Formula, Case, Functional, Remark, XPS chemical shift ΔEb of the O 1s level relative to its mean in the defect-free film [eV]
low-density a-InGaZnO₄ (ρ = 5.53 g/cm³), "O atom (neighbours Ga at 1.81 Å (which has 4 O), In at 2.09 Å (5 O), In at 2.15 Å (5 O), Zn at 2.37 Å (5 O)), pristine structure from quench run 8", LAK ΔSCF on r2SCAN geometries, not checked against measurements; a learned potential made the glass, 0.09